Calculated properties

Crystal & Symmetry & Case & Theory & Remark & Result \\
\hline
surface dissociation step AlClI* + * → AlCl* + I* on Al/Sc-terminated Al$_3$Sc(111) & - & - & rev-vdW-DF2 & - & aluminum-iodine distance in the activated complex (bond being broken) 3.03 Å; rigid-slab imaginary frequency at the first-order saddle point, given as a positive number 63 cm⁻¹; total net Bader charge of the adsorbed species in the TS geometry -0.73 e; zero-point energy correction to the forward activation energy -0.01 eV \\
alpha-AlF$_3$ (01$\bar{1}$2), 5-fold coordinated site & - & reaction Al* + 3 F* + HCOOH(g) → Al vacancy + AlF2(HCOO)(g) + HF(g) at a top Al atom (originally bonded to 5 F), 1.92 nm^2 surface supercell & RPBE//r2SCAN+rVV10 & r2SCAN+rVV10 missed its lab check on which materials etch & ΔE$_{overall}$ per atom removed 3.07 eV \\
Pca2_1 Hf$_{0.5}$Zr$_{0.5}$O$_2$ (111) slab in vacuum (5 cation layers) & - & polar axis [001], Hf planes alternating with Zr planes, NH-for-O substitution at a coverage of 2 per 45 Å² on each surface & r2SCAN+rVV10 & not checked against measurements & ⟨d$_{bond}$⟩ in cation layer 1 from the P+ face 2.137 Å; ⟨d$_{bond}$⟩ in cation layer 2 from the P+ face 2.130 Å; ⟨d$_{bond}$⟩ in cation layer 3 from the P+ face 2.131 Å; ⟨d$_{bond}$⟩ in cation layer 4 from the P+ face 2.146 Å; ⟨d$_{bond}$⟩ in cation layer 5 from the P+ face 2.127 Å \\
hydroxylated (0001) surface of α-Al$_2$O$_3$ with a bridging OH density of 15.3 nm⁻² & - & Cl atom (bonded to Zn; accepting an H bond from O; one of 2 alike) of intact adsorbed ZnCl2, surface concentration Γ = 0.73 nm⁻² & r2SCAN+rVV10 & - & r(Cl-Zn) 2.19 Å; H···acceptor distance of the hydrogen bond accepted from O 2.16 Å; z coordinate relative to the highest non-hydrogen atom of the slab without adsorbate 2.8 Å \\
fluorine substituting for oxygen in amorphous InGaZnO$_4$ generated with a cooling rate of 3 K/ps & - & where the host O had bonds of 1.98 Å to Zn and 2.15, 2.17 and 2.19 Å to In, Fermi level at the bottom of the conduction band, with respect to 1/2 F$_2$ and 1/2 O$_2$ & DFT-r2SCAN & a learned potential made the glass; not checked against measurements; one site in one model & formation energy of the defect in the +1 charge state -1.37 eV; formation energy of the defect in the -1 charge state 1.50 eV \\
one Au atom on free-standing single-layer trigonal-prismatic (1H) MoS$_2$ with one top-face S vacancy, at 6% biaxial tensile strain & - & transition-state structure for through-plane migration across the sheet & r2SCAN+rVV10 & the highest hop lies on one face, not in the crossing & signed height from the midplane of the layer, positive above -2.91 Å; Bader partial charge of gold 0.10 e; Hirshfeld magnetic moment of Au 0.31 μ_B; total spin moment of the cell 3 μ_B; nearest-neighbor Au–S distance 2.38 Å; nearest-neighbor Au–Mo distance 2.83 Å \\
wurtzite-structure GaN containing 4.17 at.% magnesium and 4.17 at.% titanium relative to total cations & - & fully relaxed Ga$_{44}$Mg$_2$Ti$_2$N$_{48}$ supercell, one special quasi-random structure & DFT (LDA) & not checked against measurements & k_t² 2.0 % \\
reaction Ru(C2H5)Cp(CO)2* → Ru(C2H5)(CO)2* + (Cp)* on Ru(0001) precovered with 7.5 NH per nm² & - & cell cross-section 1.59 nm^2 & optB88-vdW//rev-vdW-DF2 & the same calculation in rev-vdW-DF2 missed its lab check on clean surfaces' barriers & forward activation barrier from the adsorbed reactant 1.64 eV; E$_{TS}$ relative to the gas-phase reactant -0.10 eV \\
O-site Cl dopant in amorphous InGaZnO (In/Ga/Zn = 2/3/1) & - & O site originally coordinated by two Ga (1.94, 2.06 Å) and two In (2.23, 2.37 Å), Fermi level at the CBM, relative to ½Cl$_2$ and ½O$_2$ & HSE06 (relaxed in HSE06) & a learned potential made the glass; not checked against measurements; one site in one model; includes a lasting rearrangement of the glass & formation energy of the defect in the -1 charge state 2.23 eV \\
wurtzite zinc(II) oxide & P6$_3$mc & nearest-neighbor F$_\text{O}$–N$_\text{O}$ pair, charge +1, spin 1/2, about Cs symmetry, nucleus: O with 4 Zn at 1.92 to 1.99 Å, 3.24 Å from the atom with the most spin, mean of 2 alike & PBEsol on HSE06 geometries & - & Fermi contact hyperfine coupling a$_{iso}$ of ¹⁷O -0.67 MHz; b(¹⁷O) in A∥ = a + 2b -3.22 MHz; ¹⁷O quadrupole coupling constant -0.68 MHz; integrated spin magnetization in the atom's Voronoi volume 0.018 electrons \\
cubic indium(III) oxide & - & point defect V$_\text{O}$, charge +1, spin 1/2, about C1 symmetry, nucleus: In with 5 O at 2.10 to 2.18 Å, 4.12 Å from the atom with the most spin & r2SCAN on HSE06 geometries & probably depends on the cell's size & e²Qq/h of ¹¹⁵In 298 MHz; integrated spin magnetization in the atom's Voronoi volume 0.056 electrons \\
the gas-phase ligand exchange NbBr5 + Al(C2H5)3 → Nb(C2H5)Br4 + Al(C2H5)2Br & - & - & transition-state theory with Eckart tunneling on PBE0-D3(BJ)//ωB97X-D3(BJ) & not checked against measurements; overstated, as the saddle lies below the reactants & log10 of the high-pressure-limit rate constant (cm³ molecule⁻¹ s⁻¹) at 100 °C -9.6; log10 of the high-pressure-limit rate constant (cm³ molecule⁻¹ s⁻¹) at 200 °C -10.0; log10 of the high-pressure-limit rate constant (cm³ molecule⁻¹ s⁻¹) at 300 °C -10.9; log10 of the high-pressure-limit rate constant (cm³ molecule⁻¹ s⁻¹) at 400 °C -11.7 \\
gaseous Ti(SH) & - & name: (sulfanyl)titanium & ωB97X-D3(BJ) & - & zero-point vibrational energy (ZPVE) 0.220 eV \\
dissociation of adsorbed SiH$_2$F into adsorbed SiH$_2$ and an adsorbed F atom on Si-terminated IrSi(011) (axes b < a < c) & - & - & rev-vdW-DF2 & not checked against measurements & Δ$_r$E for separately adsorbed species -0.31 eV \\
F/Si(100) at a coverage of 8.5 nm⁻² (substrate initially bare with p(2×2) buckled dimers) & - & recoil ejection of F from the surface, outermost F atom with 1 F-Si bond to the surface, 6.833 eV recoil along the outward surface normal, 1.18 nm² cell, 0 K, single trajectory & r2SCAN molecular dynamics & - & largest force drawing F back toward the surface 4.28 eV/Å; upward displacement of the F atom at maximum force 0.45 Å; ejection angle from the surface normal as the F clears the surface 14 degrees; in-plane E$_k$ of the F recoil as it escapes the surface 0.03 eV; slab kinetic energy as the F atom clears the surface 0.33 eV; displacement of the most displaced slab atom as the fluorine atom clears the surface 0.40 Å \\
hafnon (hafnium orthosilicate) & - & point defect Sn$_\text{Hf}$, charge -2, atom: Sn with 8 O at 2.31 to 2.51 Å, part of the defect & DFT-r2SCAN & - & Sn Bader charge q (ground state) 1.61 e \\
a 6-atom Al cluster on Ir(111) & - & unreacted with the surface & DFT-PBEsol & the same calculation in r2SCAN+rVV10 missed its lab check & energy of the heaped or upright form less the flat-lying form 1.89 eV \\
OH-terminated amorphous HfO$_2$ (6.7 OH nm⁻²) & - & full inhibitor layer of pinacolborane (bound by HBpin + H* → BC6H12O2* + H2), supercell area 1.19 nm², surface density 3.3 molecules per nm² & r2SCAN+rVV10 & one patch of a glass that a learned potential made; sensitive to the site; the full layer is bonded otherwise than a lone molecule & mean B–O bond distance between adsorbate and surface 1.34 Å; mean net Bader charge of the largest adsorbed fragment per molecule 0.80 e; difference in cell dipole moment, inhibited minus uninhibited surface (positive if its positive end points outward) 0.44 e Å \\
6-atom platinum cluster on the (111) surface of silver & - & most stable structure located, not reacted with the substrate & RPBE & the same calculation in r2SCAN+rVV10 missed its lab check; rests on an intact structure that is metastable against reacting with the surface; the program warned about an electronic state & fragmentation energy into adsorbed clusters of 4 and 2 atoms 1.98 eV \\
a shorted capacitor of wurtzite GaN (0001) between C-ended TiC(111) electrodes & - & 8 cation planes thick, rock-salt TiC strained to fit the film, single domain & HSE06 band edges on the r2SCAN+rVV10 line-up & this method missed its lab check; an interface reacted; a band edge is near the Fermi level in r2SCAN+rVV10, so carriers may spill into the film; in GaN, electron barriers came out too high and hole barriers too low & Φ$_n$ (P pointing away from the interface) 0.66 eV; E$_C$ − E$_F$ at the interface that the polarisation points towards 2.31 eV; hole injection barrier at the electrode from which the polarization points away 2.56 eV; hole barrier height for polarization directed toward the interface 0.90 eV \\
gas-phase IrBr(CO)$_2$ fragmenting into Ir(CO)$_2$ and atomic bromine & - & - & CCSD(T)//ωB97X-D3(BJ) & not checked against measurements; includes a large, rough spin-orbit shift & dissociation energy at 0 K 3.41 eV \\
SiCl$_3$_ad on the Si termination of tetragonal MoSi$_2$(112) already bearing O adatoms at an areal density of 12.1 nm⁻² & - & cell cross-section 1.24 nm^2 & RPBE//rev-vdW-DF2 & the same calculation in rev-vdW-DF2 missed its lab check on clean surfaces; the surface itself rearranges; the layer rearranges into a lower form than its reference; may include a further rebuilding of the surface & ΔE$_f$ (vs. HCl(g), SiH$_4$(g), H$_2$(g)) -1.77 eV \\
titanium phosphide Ti$_4$P$_3$ & I$\bar{4}$3d & relaxed using the r2SCAN functional & LAK + Boltzmann transport with a constant mean free path & the same calculation in r2SCAN missed its lab check & effective carrier density derived from the magnitude of the averaged Hall coefficient at 295 K 1.84 ×10²² cm⁻³; Hall mobility at 295 K normalized to a 1 nm mean free path 2.09 cm2/V·s \\
O-site vacancy in amorphous quaternary In–Ga–Zn–O, In:Ga:Zn = 1:3:6 & - & sample average & HSE06 (relaxed in HSE06) + transition-state theory with r2SCAN prefactors & a learned potential made the glass; not checked against measurements & E$_a$(D) of the defect (q = +2, 100–400 °C) 1.51 eV \\